Computed values

- a-InGaZnO4, In atom (with a share of the trapped electrons; neighbours O at 2.15, 2.15, 2.22, 2.23 and 2.50 Å; nearest metal In at 2.98 Å; 2.0 Å from the defect) at an O vacancy holding one H (charge -1; as H on metal; the missing O was bonded to 2 Ga and 1 Zn; nearest metals In at 2.0 Å, In at 2.1 Å, In at 2.4 Å, Ga at 2.8 Å and Ga at 3.5 Å): LAK ΔSCF on r2SCAN geometries (remark: not checked against measurements; a learned potential made the glass; it may ionize in a larger cell; metals trap two of the electrons, and in HSE06 such forms are almost never as stable as charge +1; without the cell's charged background, about 0.2 eV higher per unit of positive charge) In 3d core-level binding energy shift relative to the In average in the defect-free film -0.48 eV